| formula | symmetry | system | method | remark | result |
|---|---|---|---|---|---|
| gaseous FeBr(CO) | - | name: bromo(carbonyl)iron | binary-encounter-Bethe (BEB) theory on G0W0 levels//ωB97X-D3(BJ) | not checked against measurements | k_ion (Maxwellian electrons, k_BT = 2 eV) 4.3e-16 m³/s; k_ion (Maxwellian electrons, k_BT = 3 eV) 3e-15 m³/s; k_ion (Maxwellian electrons, k_BT = 5 eV) 1.7e-14 m³/s; k_ion (Maxwellian electrons, k_BT = 10 eV) 7.8e-14 m³/s |
| a-Al2O3/a-In3GaZn2O8 stack | - | Ga atom (bonded to 5 O at 1.84 to 2.11 Å; 3.0 Å from the defect's centre; at the interface) at an O vacancy with added N (charge +3; spin moment 2 μB; 1.1 Å into the amorphous In3GaZn2O8 from the interface) in a stack | HSE06 ΔSCF | atoms' shifts narrowly missed their lab check; one small model of the interface; the mean of any spin-split line; includes a wider rearrangement of the stack; atoms move off their sites | change in the same atom's Ga 2p binding energy on introducing the defect 0.81 eV |
| β-Ga2O3 | C2/m, no. 12 | calcium–zirconium complex (Ca(Ga)–Zr(Ga)), in its lowest form at each charge | DD-r2SCAN | the supercell may bias an open shell's anisotropy; not checked against measurements | algebraically smallest eigenvalue of P_ij, the elastic dipole tensor, in the +1 charge state with E_F at the valence-band edge (positive if the crystal expands) 23.4 eV; second-largest principal value of the elastic dipole tensor P_ij at q = +1 with the Fermi level at the valence band edge (positive sign for expansion) 27.8 eV; P_1 in the +1 charge state for E_F = E_v (elastic dipole principal values ordered P_1 ≥ P_2 ≥ P_3, positive for dilatation of the crystal) 31.2 eV |
| amorphous ternary oxide containing indium and zinc in a mole ratio of 1 to 2 | - | In atom (bonded to 5 O; 3.98 Å from the defect) at an O vacancy holding one H (charge +1; as H on metal; the missing O was bonded to 2 In and 2 Zn; nearest metals Zn at 1.9 Å, In at 2.0 Å, Zn at 2.3 Å, In at 2.4 Å and Zn at 3.3 Å) | LAK on r2SCAN geometries | such values missed their lab check, which had only other elements; a learned potential made the glass | ¹¹⁵In quadrupole coupling C_Q (eQV_zz/h) 248 MHz |
| perovskite (CaTiO3)_8 containing 2 Ca-site Nd and 2 Ti-site Al | - | one quasi-random cell, stress-free, space group Pm | r2SCAN+rVV10 | not checked against measurements; 4f levels left out | O weight at the valence band maximum (VBM) 0.95; titanium character of the conduction-band-edge states 0.95 |
| inward migration of S at Si-terminated MnP-type RhSi(011) | - | axes b < a < c, 1.3 S atoms/nm², from its most stable site on the surface to that up to 2.15 Å deep | r2SCAN+rVV10 + harmonic transition-state theory on rescaled rev-vdW-DF2 geometries and vibrations | not checked against measurements; rough, as the saddle is mainly a motion of other atoms; the saddle leads to a state with a displaced host atom | decimal logarithm of the rate constant k in reciprocal seconds at 200 °C -31.8; decimal logarithm of the rate constant k in reciprocal seconds at 300 °C -24.0; decimal logarithm of the rate constant k in reciprocal seconds at 400 °C -18.6 |
| α-Al2O3 | R-3c | La on Al's site next to Zn on Al's site, charge 0, spin 1/2, about C1 symmetry | DD-PBE0 on HSE06 geometries | - | sum of Al atomic spin populations -0.01 electrons; sum of La atomic spin populations 0.02 electrons; sum of O atomic spin populations 0.99 electrons; sum of Zn atomic spin populations 0.00 electrons |
| (Y, H)-codoped HfO2 in the antipolar Pbca structure (6.25% cation and 3.12% anion substitution, respectively) | - | stress-free, one quasi-random Hf30Y2O62H2 cell | HSE06 on r2SCAN+rVV10 geometries | not checked against measurements | ΔE relative to the polar Pca2_1 phase -9.7 meV per formula unit |
| InGaZnO4 in the amorphous phase | - | O atom (bonded to 2 In and 1 Zn; to 3 In and 1 Zn without the defect; 3.85 Å from the defect) at an O vacancy with one H 4.0 Å away (charge -1; as H on metal; the missing O was bonded to 1 In, 1 Ga and 1 Zn; the metals nearest to the vacant site are Ga at 1.4 Å, In at 1.7 Å, Zn at 2.2 Å, Zn at 3.3 Å and In at 3.5 Å) | r²SCAN | such values missed their lab check; a learned potential made the glass; metals trap two of the electrons, and in HSE06 such forms are almost never as stable as charge +1 | C_Q (e²qQ/h) of ¹⁷O 4.14 MHz; electric field gradient asymmetry parameter 0.28 |
| monoclinic HfO2(001) film on an amorphous SiO2 substrate | - | Hf atom (bonded to 6 O at 2.02 to 2.81 Å; 3.1 Å from the defect's centre; 1.1 Å into the monoclinic HfO2 from the interface) at an O vacancy (charge -2; 3.4 Å into the monoclinic HfO2 from the interface) in a stack | HSE06 ΔSCF | atoms' shifts narrowly missed their lab check; one small model of the interface; the frozen core made Hf's shifts 21% too large in test molecules | change in the same atom's Hf 4f binding energy on introducing the defect -1.43 eV |
| NbSi2 | P6222, no. 180 | vacancy-mediated gallium diffusion, on Si's site, paired with a vacancy of Si | r²SCAN | not checked against measurements | impurity–vacancy binding energy (positive if attractive) 0.04 eV |
| non-polar Pbcn phase of HfO2 with 3.12% of the cations replaced by La and 3.12% by V | - | stress-free, one quasi-random Hf30LaVO64 cell | LDA | not checked against measurements | calculated VBM–CBM gap (counting any defect levels) 2.24 eV |